When non-crystalline In2O3–SnO2–SiO2 (30.7 mol% In2O3, 40.5 mol% SnO2, 28.8 mol% SiO2) is calculated with r2SCAN with HSE06's shift (remark: a learned potential made the glass), the optical constant n at 633 nm is 1.937.
We ran DFT-r2SCAN on amorphous Sn52Zn33In15 oxide (remark: a learned potential made the glass) and found that its total dielectric constant (electronic + ionic) is 15.0.